First-principles data

- the first intermediate in the aqueous cleavage of the Ge-H bond of GeF3-H by HF2⁻, 3 further explicit waters, etchant at 1 mol/L, associative path; at this point: adduct: ωB97M-V/SMD//B3LYP-D4 Ge-H Wiberg bond order (bond to the leaving group) 0.88, intrinsic atomic orbital charge on the central Ge 1.64 e, intrinsic atomic orbital charge on the leaving H -0.10 e
- transition state in the aqueous cleavage of the Ge-H bond of Ge(GeH3)2(OH)-H (a cluster model of germanium) by water, 3 further explicit waters, in pure water, direct path with no adduct; at this point: Ge-O forms, Ge-H breaks and 3 H transfers: ωB97M-V/SMD//B3LYP-D4 Ge-H Wiberg bond order (bond to the leaving group) 0.48, intrinsic atomic orbital charge on the central Ge 0.75 e, intrinsic atomic orbital charge on the leaving H -0.28 e, Ge-O Wiberg bond order (forming bond) 0.65
- intermediate in the aqueous cleavage of the Ge-H bond of GeH(GeH3)F-H (a cluster model of germanium) by HF, 3 further explicit waters, etchant at 1 mol/L, associative path; at this point: adduct: ωB97M-V/SMD//B3LYP-D4 Ge-H Wiberg bond order (bond to the leaving group) 0.94, intrinsic atomic orbital charge on the central Ge 0.76 e, intrinsic atomic orbital charge on the leaving H -0.11 e
- transition state in the aqueous oxidation of the Ge-H bond of GeH(GeH3)2-H (a cluster model of germanium) by HO2⁻, 2 further explicit waters, etchant at 1 mol/L, one-step oxidation; at this point: Ge-O forms, H-O forms, Ge-H breaks and O-O breaks: ωB97M-V/SMD//B3LYP-D4 (remark: probably too high, as this functional overestimates saddles with a long O-O bond) Ge-H Wiberg bond order (bond to the leaving group) 0.62, intrinsic atomic orbital charge on the central Ge 0.15 e, intrinsic atomic orbital charge on the leaving H 0.08 e, Ge-O Wiberg bond order (forming bond) 0.18
- intermediate in the aqueous cleavage of the Ge-H bond of Ge(SiH3)F2-H (a cluster model of SiGe) by HF, 3 further explicit waters, etchant at 1 mol/L, associative path; at this point: adduct: ωB97M-V/SMD//B3LYP-D4 Ge-H Wiberg bond order (bond to the leaving group) 0.91, intrinsic atomic orbital charge on the central Ge 1.12 e, intrinsic atomic orbital charge on the leaving H -0.10 e
- the first intermediate in the aqueous cleavage of the Ge-H bond of GeH(SiH3)F-H (a cluster model of SiGe) by OH⁻, 3 further explicit waters, etchant at 1 mol/L, associative path; at this point: adduct: ωB97M-V/SMD//B3LYP-D4 Ge-H Wiberg bond order (bond to the leaving group) 0.93, intrinsic atomic orbital charge on the central Ge 0.66 e, intrinsic atomic orbital charge on the leaving H -0.12 e, Ge-O Wiberg bond order (new bond) 0.54